DFT results

Within PBEsol+D3(BJ), ordered Ca₃Mg₀.₅Cd₁.₅In₀.₅Ga₀.₅ in I4mm (remark: doubtful: it includes the strain energy of another functional's geometry) is found to have an enthalpy of mixing ΔH_mix from the I4mm end members Ca₆MgCd₃Ga₂ and Ca₆MgCd₃In₂ of 5.553 meV atom⁻¹.